First-principles data

| Crystal | System | Functional | Average Mg–O bond length over 3 bonds to the defect Mg [Å] |
|---|---|---|---|
| monoclinic gallium oxide | magnesium dopant on a gallium site, defect charge -1, Ga site with coordination number 6, local symmetry Cs | RPBE at r²SCAN's lattice | 2.009 |